At the GGA-PBEsol level, a neutral iron vacancy defect in tetragonal Fe2CoSnN in P4/mmm (relative to the pure elements, supercell of 30 atoms) shows an energy of formation of 0.22 eV.

At the HSE level, a neutral Fe vacancy in La3Fe2Cu2Si4 in Immm (33-atom cell, from the pure elements) (remark: doubtful: it includes the strain energy of another functional's geometry) shows an energy of formation of 0.45 eV.

According to GGA-PBEsol, a neutral silver-on-calcium antisite defect in tetragonal Ca2AgGa6Sn in P-4m2 (relative to the pure elements, supercell of 30 atoms) has an energy of formation of 2.78 eV.

According to r2SCAN+rVV10, a neutral Se vacancy (site 3 of 3) in Mo2SSe3 in P3m1 (24-atom cell, from the pure elements) (remark: doubtful: it includes the strain energy of another functional's geometry) has an energy of formation of 3.10 eV.

According to r²SCAN, a neutral ruthenium-on-titanium antisite defect in orthorhombic TiRuGe in Pnma (relative to the pure elements, supercell of 24 atoms) has an energy of formation of 1.49 eV.

At the r2SCAN+rVV10 level, a neutral silver self-interstitial in cubic AgCr4AlS8 in F-43m (relative to the pure elements, supercell of 28 atoms) (remark: not the ground state) shows an energy of formation of 2.40 eV.

According to GGA-PBEsol, a neutral platinum vacancy defect (next to 1 Fe, 7 Ni and 4 Pt) in monoclinic Fe2Pt4Ni5 in C2/m (relative to the pure elements, supercell of 33 atoms) has an energy of formation of 1.79 eV.

At the MACE-MPA-0+D3(BJ) (machine-learned potential) level, a neutral selenium vacancy defect (site 1 of 2) in orthorhombic ordered ZnSe0.75Te0.25 in Pmm2 (relative to the pure elements, supercell of 32 atoms) shows an energy of formation of 2.65 eV.

At the LDA level, a neutral germanium vacancy defect in hexagonal Ti5Ge3O in P63/mcm (relative to the pure elements, supercell of 36 atoms) (remark: doubtful: it includes the strain energy of another functional's geometry) shows an energy of formation of 3.75 eV.

At the rev-vdW-DF2 level, a neutral sulfur vacancy defect (site 1 of 2) in monoclinic AgAuS2 in P21/c (relative to the pure elements, supercell of 32 atoms) (remark: doubtful: it includes the strain energy of another functional's geometry) shows an energy of formation of 1.90 eV.

According to HSE, a neutral sodium-on-zinc antisite defect (site 2 of 3) in monoclinic KNaZn3O4 in Cm (relative to the pure elements, supercell of 27 atoms) (remark: doubtful: it includes the strain energy of another functional's geometry) has an energy of formation of 2.04 eV.

According to r²SCAN, neutral carbon in an interstitial position in tetragonal Sc2CoAl8 in P4/mmm (relative to the pure elements, supercell of 33 atoms) has an energy of formation of 0.76 eV.